Calculated properties

formula; space group; system; method; remark; result
Zr0.625Ti0.375O2; P21/c; random alloy; HSE06 hybrid DFT; -; theoretical Eg^SOC 4.36 eV
Al1 Na3 P2; #72; (121)-oriented surface, Na-terminated, with Na and NaAl beneath; r2SCAN meta-GGA; -; Na surface-atom displacement along the outward normal, referenced to the slab center -0.30 Å
Sr2RhSbO6; P21/c; (001) surface, ending in Sr2O2 over 2 O and, on the other side, ending in 2 O over RhSb; r2SCAN meta-GGA; -; "average surface energy of the two slab faces 1.37 J m-2; empty surface state depth below EC 0.58 eV; mean surface stress (fxx + fyy)/2 (tension positive) 2.3 N/m"
In1 Nb1 O6 Sr2; #14; (10-1)-oriented surface, O-terminated, with O and O beneath; r2SCAN meta-GGA; -; theoretical Eg(surface) 3.05 eV
Al2 Ga1 Y6; #71; (101)-oriented surface, Al-terminated, with 2 Y beneath; r2SCAN meta-GGA; -; electron work function 3.27 eV
As2 H4 N1 O7 Sc1; #14; F_O, 4e site (0.15, 0.6, 0.02); r²SCAN with HSE06 band edges; The perfect crystal gains by a distortion that a defect or a carrier set off in another calculation, so it is probably unstable at 0 K, and these numbers are for the undistorted form; "zero-phonon transition energy for electron capture by the q = 0 defect 3.28 eV; relaxation energy for electron capture in charge state 0 1.77 eV; ⟨ħω⟩ (e⁻ capture, initial q = 0) 72 meV; lower bound to the Huang-Rhys S factor for electron capture at a centre in charge state 0 24.6; classical activation energy for non-radiative electron capture by a centre of charge 0 0.32 eV; luminescence peak if a centre of charge 0 captures an electron radiatively 1.51 eV"
zinc-blende gallium arsenide; -; Zn_Ga-Ga_As; HSE06 hybrid DFT; -; "(+/0) charge transition level above the VBM 0.08 eV; (+/0) charge transition level below the CBM 1.27 eV; (0/−) charge transition level above the VBM 0.31 eV; (0/−) charge transition level below the CBM 1.03 eV; (−/2−) charge transition level above the VBM 1.28 eV; (−/2−) charge transition level below the CBM 0.07 eV"
carbon; -; migration of the Ge_C–V_C pair, diamond-cubic, charge state -2; RPA+ on HSE06's orbitals; "HSE06's own value at that k-point differs by 0.53 eV from that with the cell's usual sampling, so the defect's levels disperse or its state differs; this method missed its lab check"; Em (3D) 8.44 eV
C1 N4 Si2; #41; Ga_C; r²SCAN with HSE06 band edges; further charges may be stable; emission FWHM at room temperature for electron capture in charge state 0 0.61 eV
K3 N11 P6; #213; C_N, Wyckoff position 8c at (0.2, 0.2, 0.2); r²SCAN with HSE06 band edges; -; "zero-phonon transition energy for electron capture by the q = 0 defect 3.38 eV; relaxation energy for electron capture in charge state 0 0.99 eV; ⟨ħω⟩ (e⁻ capture, initial q = 0) 97 meV; lower bound to the Huang-Rhys S factor for electron capture at a centre in charge state 0 10.2; classical activation energy for non-radiative electron capture by a centre of charge 0 1.44 eV; luminescence peak if a centre of charge 0 captures an electron radiatively 2.39 eV"
WNiP; P-62m; neutral Ni vacancy, Ni-rich; r2SCAN meta-GGA; -; formation enthalpy 0.62 eV
Ag2ZnSiO4; Pc; (011) surface, ending in half a plane of Ag over Ag and O, from the bulk band edges; HSE06 hybrid DFT; -; ionization potential (IP) 6.25 eV
monoclinic ZrO2; P21/c; Si on Zr's site next to interstitial O; HSE06 hybrid DFT; -; "complex binding energy for (Si_Zr-O_i)[+] from Si_Zr[0] + O_i[+] (energy cost of separating the pair) 0.99 eV; complex binding energy for (Si_Zr-O_i)[0] from Si_Zr[0] + O_i[0] (energy cost of separating the pair) 0.63 eV; complex binding energy for (Si_Zr-O_i)[2−] from Si_Zr[0] + O_i[2−] (energy cost of separating the pair) 0.80 eV"
ZnTe; F-43m; Al on Zn's site next to interstitial H; r2SCAN meta-GGA; -; "complex binding energy for (Al_Zn-H_i)[2+] from Al_Zn[+] + H_i[+] (energy cost of separating the pair) -0.42 eV; complex binding energy for (Al_Zn-H_i)[0] from Al_Zn[+] + H_i[−] (energy cost of separating the pair) 0.92 eV"
clinoenstatite (magnesium metasilicate); #14; P_Si, 4e site (0.05, 0.16, 0.82); DD-RSH-CAM; -; "(+/−) charge transition level above the VBM 6.89 eV; (+/−) charge transition level below the CBM 2.42 eV"
Ag6 Mo10 O33; #2; V_Ag, Wyckoff position 2i (0.35, 0.01, 0.25), chemical potentials set by the decomposition products; r²SCAN with HSE06 band edges; further charges may be stable; formation energy ΔEf with the Fermi level at the center of the bandgap 0.67 eV